Calculated properties

SiOCH model surface of methylated a-SiO2 (2.8 Si-CH3/nm², 1.4 OH/nm²), tricarbonyl(trimethylenemethane)ruthenium adsorbed, 1.45 nm² cell
functional: optB88-vdW//r2SCAN+rVV10
remark: not checked against measurements; one patch of a glass that a learned potential made; the slab may have a lower form
molecular adsorption energy (negative if bound): -0.78 eV

pristine Mo(110), H2O adsorbed on a full inhibitor layer of trimethoxy(propyl)silane (bound by Si(nPr)(OMe)3 → SiC5H13O2* + CH2O* + ½ H2; 2.0 per nm²), 1.54 nm² cell
functional: RPBE//r2SCAN+rVV10
remark: r2SCAN+rVV10 missed its lab check on layers' densities and losses
molecular adsorption energy (negative if bound): 0.41 eV

TiN(100) (clean surface), W(CO)6 adsorbed, 1.16 nm² cell
functional: r2SCAN+rVV10
remark: not checked against measurements
molecular adsorption energy (negative if bound): -1.71 eV

Si0.5Ge0.5(100)-2×1 surface with one hydrogen atom bonded to each end of every dimer, PH3 adsorbed, 1.22 nm² cell
functional: optB88-vdW//r2SCAN+rVV10
remark: not checked against measurements; one random arrangement of the alloy
molecular adsorption energy (negative if bound): -0.28 eV

(110)-oriented W with a (2×1) superstructure of O in threefold hollows (one O per two surface W atoms), aniline adsorbed, 1.13 nm² cell
functional: optB88-vdW//r2SCAN+rVV10
remark: not checked against measurements
molecular adsorption energy (negative if bound): -1.31 eV

pristine Ru(0001), bis(ethylcyclopentadienyl)ruthenium adsorbed on a full inhibitor layer of HCOOH (bound by HCOOH → CHO2* + ½ H2; 7.6 per nm²), less one molecule per cell,, 1.57 nm² cell
functional: r2SCAN+rVV10
remark: not checked against measurements
molecular adsorption energy (negative if bound): -0.90 eV

amorphous Al2O3 surface bearing 7.2 OH groups per nm², dicarbonyl(methylcyclopentadienyl)(nitrosyl)molybdenum adsorbed on a full inhibitor layer of aniline (bound by aniline + OH* → C6H6N* + H2O; 4.5 per nm²), less one molecule per cell,, 1.11 nm² cell
functional: rev-vdW-DF2//r2SCAN+rVV10
remark: not checked against measurements; one patch of a glass that a learned potential made; the slab has a lower form
molecular adsorption energy (negative if bound): -0.54 eV

Si(100)-(2×1), with one H on each dimer atom, butanal adsorbed, 1.18 nm² cell
functional: ωB97M-V//r2SCAN+rVV10
remark: not checked against measurements
molecular adsorption energy (negative if bound): -0.44 eV

pristine Cu(111), bis(cyclopentadienyl)cobalt adsorbed on a full inhibitor layer of butanethiol (bound by BuSH → C4H9S* + ½ H2; 6.1 per nm²), less one molecule per cell,, 1.48 nm² cell
functional: rev-vdW-DF2//r2SCAN+rVV10
remark: not checked against measurements
molecular adsorption energy (negative if bound): -0.40 eV

amorphous HfO2 surface bearing 6.7 OH groups per nm², (cyclopentadienyl)tris(dimethylamido)hafnium adsorbed, 1.19 nm² cell
functional: r2SCAN+rVV10
remark: not checked against measurements; includes a rearrangement of the surface; one patch of a glass that a learned potential made
molecular adsorption energy (negative if bound): -1.75 eV

amorphous Si3N4 with 4.3 NH2 and 4.3 NH per nm², carrying the product of N-H* + WF6 → N-WF5* + HF, H2 adsorbed, 1.16 nm² cell
functional: rev-vdW-DF2//r2SCAN+rVV10
remark: not checked against measurements; one patch of a glass that a learned potential made; the precursor's own reaction is doubtful; the slab has a lower form
molecular adsorption energy (negative if bound): -0.09 eV

bare WC(0001), ending in W, bis(ethylcyclopentadienyl)ruthenium adsorbed on a full inhibitor layer of aniline (bound by aniline → C6H6N* + ½ H2; 3.4 per nm²), 0.88 nm² cell
functional: r2SCAN+rVV10
remark: not checked against measurements; crowded by its periodic images
molecular adsorption energy (negative if bound): -1.09 eV